Calculated properties

- gas-phase dissociative ionization e⁻ + HfMeF → HfMe + F⁺ + 2 e⁻: B2GP-PLYP-D3(BJ)//ωB97X-D3(BJ) (remark: not checked against measurements; the spin-orbit correction may lower a closed shell slightly too much) 0 K thermochemical limit for the reaction 24.21 eV